Computed values

single interstitial Ti atom in a-Ru₇₂B₂₈, atom relaxed after insertion at the largest voids, unweighted mean over sites / RPBE on r²SCAN geometries (remark: not checked against measurements; a learned potential made the glass; other atoms move most in some hops) / saddle-point energy of the lowest-barrier hop relative to bulk Ti 0.67 eV
amorphous InGaZnO4 with 6.9 OH per nm², N atom (bonded to 2 C and Ga, and to Ga of the surface) of intact adsorbed Ga(NMe2)3, coverage 0.86 per nm² / PBEsol ΔSCF on r²SCAN+rVV10 geometries (remark: not checked against measurements; one small patch, and a learned potential made the glass; the surface is metastable, as it has a lower form; a bond of the surface opens) / core-level N 1s binding-energy shift (relative to N bonded to 2 C and Ga in gaseous Ga(NMe2)3) 0.52 eV
In₂O₃ (cubic, Ia-3) with 4.17% I occupancy of the O sublattice (1.9×10²¹ cm⁻³), neutral dopants arranged periodically, fixed undoped r2SCAN cell, without spin-orbit interaction / TASK on r²SCAN geometries (remark: not checked against measurements) / calculated centroid of the second-lowest in-gap impurity band, measured from the valence band maximum 0.65 eV / calculated second-lowest in-gap impurity band bottom above the VBM 0.60 eV / calculated top of the second-lowest impurity band in the band gap, measured from the valence band maximum 0.69 eV / occupation of the second-lowest in-gap impurity band 100 % / fraction on the iodine atom of the second-lowest impurity band in the gap 25 % / fraction on the neighbours of I of the second-lowest impurity band in the gap 4 %
H-terminated Ge(111) (one H per surface Ge atom), etch step (*Ge)SiH2(OH) + HF(g) + H2O(g) → *GeH + H2O(g) + SiH2F(OH)(g) (HF breaking the last Si-Ge back bond, with H2O as the proton's relay), 1.25 nm² surface cell / r²SCAN+rVV10 (remark: its k-points omit Γ, so the gap may be too wide) / HOMO level of the slab before the etch step (E_vac = 0) -4.84 eV / lowest unoccupied orbital energy of the initial slab on the absolute vacuum scale -3.36 eV / E_HOMO of the reacted slab (E_vac = 0, any gas product removed) -4.69 eV / bottom of the slab's unoccupied states relative to vacuum at the end of the step, with any evolved gas removed -3.20 eV
O vacancy with added NH near the interface of amorphous HfO₂ on amorphous InGaZn₄O₇, depth in a-InGaZn₄O₇ = 0.6 Å, relative to interface 1 / TASK (remark: one site in one model; a metastable level in HSE06; the passivant doesn't stay bonded at the defect; includes a wider rearrangement of the stack; an unsure charge correction; the same calculation in HSE06 missed its lab check) / (+5/+4) charge transition level above the a-InGaZn₄O₇ VBM 1.14 eV
shorted MIM capacitor with a wurtzite Al₀.₆₇Sc₀.₃₃N(0001) dielectric and Pt(111) electrodes, 8 cation planes thick, ordered alloy with zigzag chains of the rarer cation, fcc Pt strained to fit the film, abrupt single-domain model, with Nb in place of the metal of the electrode's first plane at its top interface, polarized away from the top interface, at the interface that the polarization points away from / r²SCAN+rVV10 (remark: not checked against measurements; an electrode reconstructed) / density of atomic contacts across the interface between film-side N and electrode-side Nb 25.3 per nm² / minimum distance between N in the film and Nb in the electrode 2.30 Å / average N(film)–Nb(electrode) bond length 2.38 Å / density of atomic contacts across the interface between film-side Al and electrode-side Nb 14.5 per nm² / minimum distance between Al in the film and Nb in the electrode 2.72 Å / average Al(film)–Nb(electrode) bond length 2.94 Å
single Ti adatom on 1.5% biaxially tensile-strained Al(111) / DFT (PBEsol) (remark: the same calculation in r2SCAN+rVV10 missed its lab check on metal adatoms) / E_b of the adatom relative to the free atom (negative = bound) -3.716 eV
(011̄2) GaF₃ with one additional GaF₃ unit, ligand transfer F* + AlCl(CH3)2 → CH3* + AlFCl(CH3), which hands CH3 to the added Ga atom (originally bonded to 6 F), 2.01 nm² surface cell / r²SCAN+rVV10 / interatomic C-Ga distance in the activated complex (bond made by the reaction) 2.87 Å / interatomic Al-F distance in the activated complex (bond made by the reaction) 1.90 Å / Al-C separation at the saddle point (bond broken in the reaction) 1.99 Å / F-Ga separation at the saddle point (bond broken in the reaction) 1.80 Å / lower limit of the imaginary vibrational frequency at the transition state 107 1/cm
amorphous indium gallium zinc oxide with an atomic ratio of In:Ga:Zn = 10:1:1, In atom (neighbours O at 2.03, 2.08, 2.10 and 2.12 Å; nearest metal In at 3.22 Å; 2.25 Å from the defect) at an O vacancy (charge +2; the missing O was bonded to 4 In; nearest metals In at 2.2 Å, In at 2.4 Å, In at 2.7 Å, In at 2.8 Å and In at 3.5 Å) / HSE06 ΔSCF on r²SCAN geometries (remark: not checked against measurements; a learned potential made the glass; without the cell's charged background, about 0.2 eV higher per unit of positive charge) / In 3d chemical shift in binding energy, referenced to the average of all In sites in the defect-free film 0.76 eV
amorphous Ga-Zn oxide (Ga:Zn = 2:1), O atom (bonded to 2 Ga and 1 Zn; 2.59 Å from the defect) at interstitial H (charge -1; as H on metal; nearest metals Ga at 1.5 Å, Ga at 2.6 Å, Ga at 2.8 Å, Ga at 3.1 Å and Zn at 3.1 Å) / DFT (r2SCAN) (remark: not checked against measurements; a learned potential made the glass; usually not the lowest form at this charge; includes a lasting rearrangement of the glass; without the cell's charged background, about 0.2 eV higher per unit of positive charge; with the core hole its sign may differ) / O 1s BE shift (initial state only) vs. mean O BE of the defect-free film -0.12 eV / initial-state O 1s core-level binding energy shift relative to the same atom in the defect-free structure 0.14 eV
amorphous gallium zinc oxide with an atomic Ga:Zn ratio of 1:1, O atom (bonded to 1 Ga and 2 Zn; 1.73 Å from the defect) at interstitial H (charge -1; as a hydroxyl; nearest metals Zn at 2.2 Å, Zn at 2.3 Å, Ga at 2.4 Å, Ga at 2.5 Å and Zn at 2.6 Å) / DFT (r2SCAN) (remark: not checked against measurements; a learned potential made the glass; metals trap two of the electrons; includes a lasting rearrangement of the glass; without the cell's charged background, about 0.2 eV higher per unit of positive charge; with the core hole its sign may differ) / O 1s BE shift (initial state only) vs. mean O BE of the defect-free film 0.13 eV / initial-state O 1s core-level binding energy shift relative to the same atom in the defect-free structure 0.52 eV
(101)-oriented alpha-cristobalite SiO₂ with 4.9 Q3 Si-OH surface sites per nm², band of the O-H stretch of weakly hydrogen-bonded OH bonded to Si (one mode per cell) at the reacting site after the step O-H* + Hf(MeCp)2Me(OMe) → O-Hf(MeCp)2Me* + MeOH, cell area 1.6 nm² / r²SCAN+rVV10 (remark: the product may have lower forms) / mean length of the bonds involved in the stretch 0.966 Å / Cartesian spring constant between the bonded atoms along the internuclear axis 48.0 eV/Å² / d(H···O) 2.44 Å
amorphous GeS₂ network, one Ne atom, at the bottleneck of one simulation cell, centered 2.39 Å from the nearest atom of the unperturbed glass, shortest guest–host contact Ne···S 2.75 Å / r²SCAN+rVV10 (remark: not checked against measurements; a learned potential made the glass; the barrier is only a lower bound for its path; the top is approximate, as no saddle converged) / permeation barrier (highest point on the lowest-barrier path through the glass, relative to the free gas) 0.20 eV / activation energy for diffusion, from the most stable site to the top of the easiest path through the glass 0.30 eV / zero-point vibrational energy correction to the permeation barrier height 0.02 eV
amorphous indium zinc oxide with an atomic In:Zn ratio of 2:1, O atom (neighbours In at 2.14 Å (which has 5 O), In at 2.17 Å (6 O), In at 2.19 Å (5 O), In at 2.25 Å (5 O); 2.91 Å from the defect) at an O vacancy (charge +2; the missing O was bonded to 2 In and 2 Zn; nearest metals Zn at 2.0 Å, In at 2.2 Å, Zn at 2.3 Å, In at 2.4 Å and In at 3.6 Å), smeared by 1 eV, energy axis anchored to the peak position measured for ZnO / r²SCAN with a full core hole (remark: such values missed their lab check; a learned potential made the glass; includes a lasting rearrangement of the glass) / O K-edge onset energy (σ = 0.25 Mb) 531.62 eV / center of gravity of the O K-edge absorption from 528 to 548 eV 538.28 eV / 1st peak energy in O K-XANES (of 4 peaks) 532.9 eV / energy of the 2nd of 4 maxima in the oxygen K-edge X-ray absorption spectrum 536.5 eV / O K-edge XAS peak energy E_peak (3rd of 4) 540.3 eV / O K-edge XANES peak energy (peak 4 of 4) 544.2 eV
bare anatase TiO2(101), surface Ti atom (bonded to 5 O, and to I of the adsorbate; 0.8 Å below the adsorbate-free surface's top heavy atom) beside reacted SiH2I2 (split into H2ISi (on O and Ti) and I (on Ti)), coverage 0.86 per nm² / r²SCAN on r²SCAN+rVV10 geometries (remark: other products may be lower; less sure, as electrons probably drifted into a level that the hole pulls down) / Bader charge on Ti in the core-hole state, including the charge of the hole 2.04 e
HfZrO4 (space group Pc), La on Zr's site next to Sr on Hf's site, an ordered alloy, in its lowest form at each charge / hybrid DFT (HSE06) (remark: not checked against measurements) / Ω_rel at q = 0 28.4 Å3